First-principles data

| formula | symmetry | method | remark | ΔHf [eV per atom] |
|---|---|---|---|---|
| NaCaMgInBr6 | R3 | PBEsol | - | -1.6 |
| O4PtSn | I4_1md, No. 109 | vdW-DF2 | doubtful: it includes the strain energy of another functional's geometry | -1.1 |
| C2MoSi2Ta3 | P3m1, No. 156 | PBEsol | - | -0.5 |
| BaGePtSr | R3m, No. 160 | PBEsol | - | -0.7 |